First-principles data

Task: estimate the r2SCAN0 result for ZnCd4In2S8 (I-4m2) (remark: doubtful: it includes the strain energy of another functional's geometry).
Answer: formation energy referenced to the I-4m2 phases of Zn5In2S8 and Cd5In2S8 5.809 meV per atom